Calculated properties

PBEsol predicts that FeCrSi₂ [P2₁] (uniaxial [100] strain of -1.5%) has a lattice parameter a of 4.426 Å, a lattice parameter b of 4.472 Å, a lattice parameter c of 4.515 Å, a ρ of 6.096 g/cm^3, a mean nearest-neighbor separation of 2.269 Å and a d_min(Si–first shell) of 2.231 Å. r2SCAN+rVV10 gives ordered Ge₀.₂₅Si₀.₇₅C [Pmm2] (P = 2 GPa) a lattice parameter a of 2.589 Å, a lattice parameter b of 2.834 Å, a lattice parameter c of 12.06 Å, a ρ of 3.845 g/cm^3, a mean nearest-neighbor separation of 1.864 Å and a d_min(C–first shell) of 1.551 Å. r²SCAN predicts that GaAl2N3 [C222] (+1% biaxial strain in the (100) plane) has a lattice parameter a of 4.365 Å, a lattice parameter b of 13.37 Å, a lattice parameter c of 4.456 Å, a ρ of 4.231 g/cm^3, a mean nearest-neighbor separation of 1.906 Å and a d_min(N–first shell) of 1.893 Å. PBE+D3(BJ) predicts that NbWP₂Cl₂ [P-6m2] has a lattice parameter a of 2.996 Å, a lattice parameter c of 13.27 Å, a ρ of 6.591 g/cm^3 and a mean nearest-neighbor separation of 2.550 Å. PBE predicts that YbMg2SbBi [P3m1] has a lattice parameter a of 4.719 Å, a ρ of 6.252 g/cm^3, a mean nearest-neighbor separation of 2.976 Å and a d_min(Mg–first shell) of 2.888 Å. r²SCAN predicts that ordered Zr₀.₂₅Ti₀.₇₅Si₀.₅Ge₀.₅ [Pm] has a lattice parameter a of 5.161 Å, a lattice parameter b of 3.670 Å, a lattice parameter c of 7.281 Å, a ρ of 5.616 g/cm^3, a mean nearest-neighbor separation of 2.539 Å and an angle β between the conventional lattice vectors a and c of 110.7 degrees. LDA predicts that MnMoO₄ (manganese(II) molybdate) [Cmmm] (biaxial ε_∥ = -0.5%, (010) plane) has a lattice parameter a of 6.353 Å, a lattice parameter b of 6.568 Å, a lattice parameter c of 2.769 Å, a ρ of 6.177 g/cm^3, a mean nearest-neighbor separation of 1.879 Å and a d_min(Mo–first shell) of 1.915 Å. Experimentally, unstrained MnMoO4 (α, C2/m) has a density of 4.05 g/cm³ (297 K, pycnometry). PBE gives ZrTaC₂ [P4/mmm] (biaxial ε_∥ = -0.8%, (001) plane) a lattice parameter a of 3.219 Å, a lattice parameter c of 4.577 Å, a ρ of 10.37 g/cm^3, a mean nearest-neighbor separation of 2.276 Å, a d_min(Ta–first shell) of 2.276 Å and a maximum distance from Ta to its first-shell neighbors of 2.288 Å.